Simulation summary

niobium tetrafluoride [I4/mmm, tetragonal] by r²SCAN+rVV10 => highest mode slope 0.3 cm-1/GPa, highest mode Gruneisen parameter 0.02, least Gruneisen parameter of modes from 50 cm-1 -0.07, bulk modulus 36 GPa
LaCr2Al20 [Fd-3m] by r2SCAN => highest mode slope 7.2 cm-1/GPa, highest mode Gruneisen parameter 1.57, least Gruneisen parameter of modes from 50 cm-1 0.6, bulk modulus 90 GPa
Ca2ZnWN4 [Pmn2_1, orthorhombic], CB electrons by r²SCAN + spin-orbit coupling => Seebeck coefficient at 900 K (doping 1e+18 per cm³) -718 μV/K, Seebeck coefficient at 900 K (doping 1e+19 per cm³) -520 μV/K, Seebeck coefficient at 900 K (doping 1e+20 per cm³) -321 μV/K, Seebeck coefficient at 900 K (doping 1e+21 per cm³) -127 μV/K
Ni2HfSnO6 [R3] by r²SCAN+U => rms displacement along one axis at 298 K (Ni) 0.065 Å, rms displacement along one axis at 298 K (Hf) 0.057 Å, rms displacement along one axis at 298 K (Sn) 0.055 Å, rms displacement along one axis at 298 K (O) 0.070 Å
low-temperature 4H-strontium manganite, at 600 K by r²SCAN+U => frequency below which heat is carried (50%) 129 cm-1, frequency below which heat is carried (90%) 488 cm-1
Co2(TeO3)F2 [Pnma, orthorhombic] by r²SCAN+U => rms displacement at 298 K (O, a) 0.103 Å, rms displacement at 298 K (O, b) 0.078 Å, rms displacement at 298 K (O, c) 0.099 Å, rms displacement at 298 K (F, a) 0.085 Å, rms displacement at 298 K (F, b) 0.124 Å, rms displacement at 298 K (F, c) 0.096 Å
HfVBr6 [P-31m] by r²SCAN+U+rVV10 => rms displacement along one axis at 0 K (Hf) 0.038 Å, rms displacement along one axis at 0 K (V) 0.049 Å, rms displacement along one axis at 0 K (Br) 0.051 Å
SrLa3Mn3CrO12 [R3, rhombohedral] by r²SCAN+U => volume 11.7 Å³ per atom